Σ5 (210)[001] symmetric tilt grain boundary of Cu3Au-type Al3Sc with substitutional Si on Al sites, 0.89 solute atoms per nm²
functional: r²SCAN
remark: not checked against measurements
segregation energy from the same sort of site in bulk Al3Sc (negative if bound) (most stable site): -0.52 eV